Simulation summary

gamma-Ge3N4 (space group Fd-3m), at 10 GPa / DFT (PBEsol) / theoretical direct band gap 2.276 eV
MgHg3S3Te (space group Pmn21), on the lattice of CdHg3S3Te / DFT (PBEsol) / theoretical energy band gap 0.22 eV
VWSe₃Te (space group #156), constrained to the NbWSe₃Te lattice / r2SCAN+D3(BJ) / total magnetic moment per atom 0.17 μB per atom
hafnium tin platinum selenide (Hf₂SnPtSe₈) (space group #10) / r2SCAN meta-GGA / theoretical energy band gap 0.00 eV
cesium potassium indium iodide (Cs₂KInI₄) (space group #10) / r2SCAN meta-GGA (remark: without LO-TO splitting) / highest Γ-point phonon frequency 103 cm⁻¹
Mg3BN3 (space group P4/mmm), started as Pmmm / DFT (PBEsol) / wavenumber of the lowest-lying optical phonon at the Brillouin zone centre (negative if imaginary) 144.7 cm⁻¹ / mean phonon thermal conductivity κ_ph at a temperature of 300 K 15.84 W/(m·K) / phonon thermal conductivity perpendicular to the c-axis at room temperature 18.27 W/(m·K) / directionally averaged lattice thermal conductivity at room temperature without isotope scattering 16.31 W/(m·K)
silver zinc lead sulfide (Ag₂ZnPbS₄) (space group #82), under biaxial strain of -1% in the (001) plane / DFT (PBEsol) / average volume per atom 22.9 Å³/atom
ZrTe₂S₆ (space group #12) / TM (remark: doubtful) / hole eff. mass (directional harmonic avg.) 0.363 m0